* bare rutile TiO2(110), ordered monolayer of the carboxylic acid C8H8O2 (R-COOH → RCOO* + H*, R = benzyl, H* on a surface anion), 2-molecule cell, 3.49 molecules/nm²: rev-vdW-DF2 (remark: not checked against measurements; sensitive to the slab's thickness) grafting energy per molecule from the vapour onto the ungrafted surface (favourable when negative) -2.01 eV, area-normalised energy of reaction between the uncoated substrate and the vapour (negative when exothermic) -7.0 eV/nm²